Crystal  Space group  Case  Functional  Remark  Result
trigonal La2O3(01-11)/MoSe2(0001) junction, coincidence cell 2  -  -  r²SCAN+rVV10  -  ideal work of separation 0.388 J/m²; d_min (film–substrate) 2.85 Å; interface dipole -0.237 eV
Fm-3m ZrN(100) on Fm-3m Ac(100)  -  -  r²SCAN+rVV10  -  ideal work of separation 1.30 J/m²; d_min (film–substrate) 2.92 Å; junction contact potential -0.565 eV
amorphous Al2O3 covered by La3Ir  -  -  r²SCAN with HSE06 band edges  a learned potential made the glass; doubtful  φBp 4.98 eV
Au(111)/TaRu(110) junction  -  -  r²SCAN+rVV10  -  ideal work of separation 3.44 J/m²; d_min (film–substrate) 2.67 Å; junction contact potential 0.465 eV
Ni2Si(001)/GaF3(10-14) junction  -  -  r²SCAN+rVV10  -  d_min (film–substrate) 1.65 Å; interface dipole -3.10 eV
Ge(110) contacted by VGe2  -  -  r²SCAN with HSE06 band edges  -  φBn 0.680 eV; φBp -0.0270 eV
AlAs(110)/SrWO4(001) junction  -  -  r²SCAN+rVV10  -  ideal work of separation 0.855 J/m²; d_min (film–substrate) 1.86 Å; interface dipole 0.974 eV
CuGaS2(110)/Cu2SiS3(010)  -  -  r²SCAN+rVV10 with HSE06 band edges  -  VBO (CuGaS2 − Cu2SiS3) -0.394 eV; CBO (CuGaS2 − Cu2SiS3) -0.717 eV
Fm-3m BaF2(111) on R-3 ScCl3(0001)  -  -  r²SCAN+rVV10 with HSE06 band edges  -  VBO (BaF2 − ScCl3) -0.293 eV; CBO (BaF2 − ScCl3) 3.39 eV
CdBr2(0001) [4H polytype]/K2PtCl4(100) junction  -  -  r²SCAN+rVV10  -  ideal work of separation 0.157 J/m²; d_min (film–substrate) 3.40 Å; interface dipole 0.362 eV
PdCoO2(0001)/ZrNi3(0001) junction  -  -  r²SCAN+rVV10  -  ideal work of separation 4.73 J/m²; d_min (film–substrate) 2.38 Å; junction contact potential -0.411 eV
Fm-3m HfO2(111) on Fm-3m ZrO2(111)  -  -  r²SCAN+rVV10 with HSE06 band edges  -  VBO (HfO2 − ZrO2) 0.283 eV; CBO (HfO2 − ZrO2) 0.720 eV
MgCl2(0001)/Ge(111) junction  -  -  r²SCAN+rVV10  -  ideal work of separation 0.242 J/m²; d_min (film–substrate) 3.60 Å; interface dipole -0.570 eV
NaCl(100)/AlInN2(100) [wurtzite (11-20)]  -  -  r²SCAN+rVV10 with HSE06 band edges  -  VBO (NaCl − AlInN2) -3.15 eV; CBO (NaCl − AlInN2) 1.02 eV
Ti3TaN  Pm-3m  partner: Mg(0001)  r²SCAN  -  work of adhesion at the interface with Mg(0001) calculated with the r2SCAN functional 2.44 J/m²; r2SCAN wetting ratio with Mg(0001) 2.00
Sc2B2O  Amm2  -  r²SCAN  -  crystal density 3.44 g/cm3; energy above the lowest-energy combination of other phases 314 meV/atom; cohesive energy 6.22 eV atom⁻¹; density of states at the Fermi level 0.31 per eV per atom
film of Hf3Si2(110) on CaO(100), coincidence cell 2  -  -  r²SCAN+rVV10 with HSE06 band edges  this method failed a lab check: a barrier's change between two metals on one substrate  φBn 1.14 eV; φBp 4.17 eV
amorphous Al0.7La0.3O0.91N0.39 on GaN  -  -  r²SCAN with hybrid band edges  a learned potential made the glass; this method failed a lab check: barrier for electrons  conduction-band offset ΔEc (Al0.7La0.3O0.91N0.39 relative to GaN) 1.73 eV
Fm-3m KF(100) on R-3m LiRhO2(10-14), fit 2  -  -  r²SCAN+rVV10 with HSE06 band edges  -  VBO (KF − LiRhO2) -3.67 eV; CBO (KF − LiRhO2) 1.35 eV
R-3c RhF3(0001) on Pnma SnSe(100)  -  -  r²SCAN+rVV10 with HSE06 band edges  -  VBO (RhF3 − SnSe) -1.62 eV; CBO (RhF3 − SnSe) 0.604 eV
P63/mmc Sc2O2S(0001) on Fd-3m C(100)  -  -  r²SCAN+rVV10  -  d_min (film–substrate) 1.43 Å
ZnS(110) contacted by Ti5Ge3  -  -  r²SCAN with HSE06 band edges  this method failed a lab check: a barrier's change between two contacts on one III–V crystal; this method failed a lab check: a barrier's change between two nitrides or other such compounds on Si or Ge  φBn 1.31 eV; φBp 2.04 eV
Xe(111)/ThSiO4(100) junction  -  -  r²SCAN+rVV10  -  ideal work of separation 0.248 J/m²; d_min (film–substrate) 3.43 Å; interface dipole -0.233 eV
LaScO3/Sr0.5Pb0.5Sn0.5Ge0.5O3 on LaScO3(001)  -  -  a dielectric-dependent hybrid+SOC  this method failed a lab check: barrier for electrons  CBO (Sr0.5Pb0.5Sn0.5Ge0.5O3 − LaScO3) -3.38 eV
Sr2CdSiF2  P6_3/mmc  -  r²SCAN  -  net spin moment 0.00 Bohr magnetons per atom
BeO(10-10)/Rb2PtC2(10-10) junction  -  -  r²SCAN+rVV10  -  ideal work of separation 0.238 J/m²; d_min (film–substrate) 2.90 Å; interface dipole 0.451 eV
Na2O(111)/Cs2PtC2(10-10)  -  -  r²SCAN+rVV10 with HSE06 band edges  -  VBO (Na2O − Cs2PtC2) -1.22 eV; CBO (Na2O − Cs2PtC2) 0.856 eV
TaMoNiB2  Imm2  -  r²SCAN  -  V/N 10.6 Å³/atom
BaF2(111)/Rb2HgO2(110)  -  -  r²SCAN+rVV10 with HSE06 band edges  -  VBO (BaF2 − Rb2HgO2) -3.58 eV; CBO (BaF2 − Rb2HgO2) 1.86 eV
V3Ge on Ge(001)  -  -  r²SCAN with HSE06 band edges  -  φBn 0.578 eV; φBp 0.0748 eV
cubic ZnS(110)/c-BN(100), coincidence cell 2  -  -  r²SCAN+rVV10 with HSE06 band edges  -  VBO (ZnS − BN) 0.268 eV; CBO (ZnS − BN) -2.12 eV
Al(001) on LiF(110) (rock salt structure)  -  -  r²SCAN+rVV10 with HSE06 band edges  -  φBn 4.69 eV